r2SCAN with spin–orbit coupling run on monoclinic AgP3O8 (C2/m, no. 12), hole carriers (remark: The holes are so heavy that they may hop rather than move in bands, which the calculation assumes) finished: Seebeck coefficient at 900 K (doping 1e+18 per cm³) = 841 μV/K, Seebeck coefficient at 900 K (doping 1e+19 per cm³) = 642 μV/K, Seebeck coefficient at 900 K (doping 1e+20 per cm³) = 443 μV/K, Seebeck coefficient at 900 K (doping 1e+21 per cm³) = 240 μV/K
r2SCAN with spin–orbit coupling run on rhombohedral Mg2BiYO6 (R3, no. 146), electron carriers finished: Seebeck coefficient at 900 K (doping 1e+18 per cm³) = -574 μV/K, Seebeck coefficient at 900 K (doping 1e+19 per cm³) = -377 μV/K, Seebeck coefficient at 900 K (doping 1e+20 per cm³) = -191 μV/K, Seebeck coefficient at 900 K (doping 1e+21 per cm³) = -58 μV/K
HSE06 with spin–orbit coupling run on wolframite-type VInO4 (P2/c, no. 13), electron carriers finished: Seebeck coefficient at 900 K (doping 1e+18 per cm³) = -778 μV/K, Seebeck coefficient at 900 K (doping 1e+19 per cm³) = -580 μV/K, Seebeck coefficient at 900 K (doping 1e+20 per cm³) = -382 μV/K, Seebeck coefficient at 900 K (doping 1e+21 per cm³) = -189 μV/K
HSE06 with spin–orbit coupling run on delafossite InCuO2 (R-3m, no. 166), hole carriers finished: Seebeck coefficient at 900 K (doping 1e+18 per cm³) = 856 μV/K, Seebeck coefficient at 900 K (doping 1e+19 per cm³) = 658 μV/K, Seebeck coefficient at 900 K (doping 1e+20 per cm³) = 459 μV/K, Seebeck coefficient at 900 K (doping 1e+21 per cm³) = 261 μV/K
r2SCAN with spin–orbit coupling run on tetragonal SrTiO3 (I4/mcm), electrons finished: Seebeck coefficient at 900 K (doping 1e+18 per cm³) = -762 μV/K, Seebeck coefficient at 900 K (doping 1e+19 per cm³) = -563 μV/K, Seebeck coefficient at 900 K (doping 1e+20 per cm³) = -366 μV/K, Seebeck coefficient at 900 K (doping 1e+21 per cm³) = -177 μV/K
HSE06 with spin–orbit coupling run on X2-Sc2SiO5 (C2/c, no. 15), hole carriers finished: Seebeck coefficient at 900 K (doping 1e+18 per cm³) = 794 μV/K, Seebeck coefficient at 900 K (doping 1e+19 per cm³) = 596 μV/K, Seebeck coefficient at 900 K (doping 1e+20 per cm³) = 397 μV/K, Seebeck coefficient at 900 K (doping 1e+21 per cm³) = 196 μV/K
r2SCAN with spin–orbit coupling run on Bi3SbTe6 (R-3m), electrons (remark: The undoped crystal's own electrons and holes change the coefficient by 10 μV/K or more up to 10¹⁹ per cm³ at 300 K, up to 10¹⁹ at 600 K and up to 10²⁰ at 900 K, and the second set's often at heavier doping and lower temperature too. Those values, of which some even have their sign reversed, hang on the gap, and on giving electrons and holes the same relaxation time. r2SCAN usually makes a gap too narrow. HSE06 gives these bands a gap of 0.12 eV) finished: Seebeck coefficient at 900 K (doping 1e+18 per cm³) = 8 μV/K, Seebeck coefficient at 900 K (doping 1e+19 per cm³) = -9 μV/K, Seebeck coefficient at 900 K (doping 1e+20 per cm³) = -98 μV/K, Seebeck coefficient at 900 K (doping 1e+21 per cm³) = -77 μV/K
r2SCAN with spin–orbit coupling run on full-Heusler BiPd2Y, electron carriers (remark: The undoped crystal's own electrons and holes change the coefficient by 10 μV/K or more up to 10²¹ per cm³ at 300 K, up to 10²¹ at 600 K and up to 10²¹ at 900 K, and the second set's often at heavier doping and lower temperature too. Those values, of which some even have their sign reversed, hang on the overlap, and on giving electrons and holes the same relaxation time. HSE06 gives these bands no gap) finished: Seebeck coefficient at 900 K (doping 1e+18 per cm³) = 2 μV/K, Seebeck coefficient at 900 K (doping 1e+19 per cm³) = 2 μV/K, Seebeck coefficient at 900 K (doping 1e+20 per cm³) = 0 μV/K, Seebeck coefficient at 900 K (doping 1e+21 per cm³) = -17 μV/K
HSE06 with spin–orbit coupling run on monoclinic AlBaLiF6 (P21/c, no. 14), hole carriers (remark: The holes are so heavy that they may hop rather than move in bands, which the calculation assumes) finished: Seebeck coefficient at 900 K (doping 1e+18 per cm³) = 933 μV/K, Seebeck coefficient at 900 K (doping 1e+19 per cm³) = 735 μV/K, Seebeck coefficient at 900 K (doping 1e+20 per cm³) = 537 μV/K, Seebeck coefficient at 900 K (doping 1e+21 per cm³) = 339 μV/K
HSE06 with spin–orbit coupling run on Y2MgPdO6 (P21/c), holes finished: Seebeck coefficient at 900 K (doping 1e+18 per cm³) = 819 μV/K, Seebeck coefficient at 900 K (doping 1e+19 per cm³) = 620 μV/K, Seebeck coefficient at 900 K (doping 1e+20 per cm³) = 423 μV/K, Seebeck coefficient at 900 K (doping 1e+21 per cm³) = 228 μV/K
r2SCAN with spin–orbit coupling run on SrLaI4 (C2/c), holes (remark: The undoped crystal's own electrons and holes change the coefficient by 10 μV/K or more up to 10²⁰ per cm³ at 300 K, up to 10²⁰ at 600 K and up to 10²⁰ at 900 K, and the second set's often at heavier doping and lower temperature too. Those values hang on the overlap, and on giving electrons and holes the same relaxation time. r2SCAN can close a real gap) finished: Seebeck coefficient at 900 K (doping 1e+18 per cm³) = 17 μV/K, Seebeck coefficient at 900 K (doping 1e+19 per cm³) = 17 μV/K, Seebeck coefficient at 900 K (doping 1e+20 per cm³) = 17 μV/K, Seebeck coefficient at 900 K (doping 1e+21 per cm³) = -2 μV/K
r2SCAN with spin–orbit coupling run on triclinic Al3Na7O8 (P-1, no. 2), hole carriers (remark: The holes are so heavy that they may hop rather than move in bands, which the calculation assumes) finished: Seebeck coefficient at 900 K (doping 1e+18 per cm³) = 839 μV/K, Seebeck coefficient at 900 K (doping 1e+19 per cm³) = 641 μV/K, Seebeck coefficient at 900 K (doping 1e+20 per cm³) = 442 μV/K, Seebeck coefficient at 900 K (doping 1e+21 per cm³) = 245 μV/K